Al2GaInN4(010) slab in Cm, 6.5 Å thick film
functional: PBEsol
valence band maximum below the vacuum level: 5.6 eV

Mg$_5$ZnO$_6$ in Cm, neutral $\mathrm{V_{Mg}}$ (site 5 of 5), 36-atom cell
functional: LDA
computed largest gap near E$_F$: 2.739 eV
computed energy gap between occupied and unoccupied states: 0.000 eV

Hf$_2$CN in C2, $\mathrm{S_{C}}$ (site 3 of 3), 1 in 9
functional: PET-OMAD-S (machine-learned potential)
substitutional energy: 0.6 eV

Hf4TiSnS12 in P-1, sheet, 1 layer
functional: r2SCAN+D3(BJ)
mean NN distance: 2.504 Å
thickness between the outermost atoms: 2.919 Å
unit cell dimension a: 7.228 Å
unit-cell parameter b: 9.515 Å

MnBiSbTe$_4$ in R3m
functional: PBE+D3(BJ)
unit cell dimension a: 4.243 Å
lattice parameter c: 40.10 Å
mass density: 7.141 g cm⁻³
mean NN distance: 2.951 Å
mean layer spacing: 13.37 Å

In$_2$SeS in R3m, 2D slab, 2 layers
functional: HSE06@PBE
computed E$_g$ (direct): 1.905 eV

ScAlN2 in Cm, Sr substituting for Sc (site 2 of 3), 16.7% Sr
functional: PBE
total magnetization of the cell: 0.997 μB
highest spin magnetic moment among all atomic sites: 0.269 μB

YGa$_3$N$_4$ in P3m1
functional: PBEsol
unit cell dimension a: 3.308 Å
lattice parameter c: 10.86 Å

tantalum monoarsenide in I4$_1$md
functional: r2SCAN
formation energy from the elements: -0.6 eV per atom

Al$_4$AsP$_3$ in P$\bar{4}$3m
functional: PET-OMAD-S (machine-learned potential)
V/N: 21 Å³ per atom

(11$\bar{2}$0)-oriented Mg$_2$Zn$_2$S$_3$Se surface in P3m1, 7.9 Å film
functional: r2SCANh
computed E$_g$ (direct): 3.766 eV

(10$\bar{1}$0)-oriented wurtzite boron monophosphide surface, 16.6 Å film
functional: RPBE
valence band maximum below the vacuum level: 4.8 eV